Calculated properties

K3CsCl4 in R-3m was studied in DFT-PBE, where its CBM effective mass equals 0.45 m₀.
Within vdW-DF-cx, Zn3Mg2O5 in R3m (-3% strain along [0001], no Poisson relaxation) is found to have a CBM effective mass of 0.23 m₀.
Within PBE+D3, SnSi4C5 in R3m (ε_biax = +0.5% in the (0001) plane) is found to have a CBM effective mass of 0.37 m₀.
CrInBr3 in P21/c was studied in rev-vdW-DF2 (remark: doubtful: the gap is so narrow that the bands may be inverted), where its CBM effective mass equals 1.08 m₀.